First-principles data

## Lu0.125Bi0.875VO4 [I41/amd], random alloy
r2SCAN results
mixing enthalpy ΔH<sub>mix</sub>: 2.8 meV/atom
regular solution parameter Ω: 0.155 eV per shared site
density: 6.27 g/cc
relative volume deviation from Vegard's law: 0.0 %

## Cu<sub>0.75</sub>Ag<sub>0.25</sub>CrSe<sub>2</sub> [R3m], randomly mixed alloy
r2SCAN results
mixing enthalpy ΔH<sub>mix</sub>: 14.5 meV/atom
regular solution parameter Ω: 0.310 eV per shared site
net spin magnetization: 0.00 μB per atom
density: 6.01 g/cc
relative volume deviation from Vegard's law: 0.2 %

## Cu<sub>2</sub>ZnSi<sub>0.125</sub>Sn<sub>0.875</sub>S<sub>4</sub> [Pmn2<sub>1</sub>], randomly mixed alloy
r2SCAN results
mixing enthalpy ΔH<sub>mix</sub>: 3.4 meV/atom
regular solution parameter Ω: 0.246 eV per shared site
density: 4.54 g/cc
relative volume deviation from Vegard's law: 0.0 %

## Ti<sub>0.75</sub>Hf<sub>0.25</sub>Si [Pnma], randomly mixed alloy
r2SCAN results
mixing enthalpy ΔH<sub>mix</sub>: 17.1 meV/atom
regular solution parameter Ω: 0.182 eV per shared site
density: 5.88 g/cc
relative volume deviation from Vegard's law: 0.5 %